Calculated properties

DFT-HSE06 gives (Sc, P) co-doped monoclinic Hf$_{0.5}$Zr$_{0.5}$O$_{2}$ (P21/c) with 3.12% Sc and 3.12% P on the cation sites (cell and ions relaxed to zero stress, single Hf$_{15}$Zr$_{15}$ScPO$_{64}$ SQS cell) (remark: not checked against measurements) a shortest edge length of the pseudo-cubic unit cell of 5.153 angstrom, an intermediate pseudocubic lattice parameter of 5.153 angstrom and a max(a$_{pc}$, b$_{pc}$, c$_{pc}$) of 5.332 angstrom.